DFT results

When an In atom (bonded to 6 O at 2.09 to 2.36 Å) in amorphous InGaZnO4 (cooled at 270 K/ps) (defect-free, quenched sample 7) is calculated with HSE06 on r2SCAN geometries (remark: such values missed their lab check, which had only other elements; a learned potential made the glass), the quadrupole coupling C_Q of ¹¹⁵In is 115 MHz.